DFT results

At the GGA-PBEsol level, NbMnGa [I4mm, #107] shows a density of 8.572 g/cm³, a mean distance to the nearest neighbour of 2.566 Å, a lattice constant a of 3.065 Å, a lattice constant c of 8.972 Å and a mean distance from the Nb site to its 14 nearest neighbours of 2.821 Å.